Rb2NbVS4 in P-6m2, #187 was studied in r²SCAN0, where its theoretical band-gap energy equals 1.11 eV.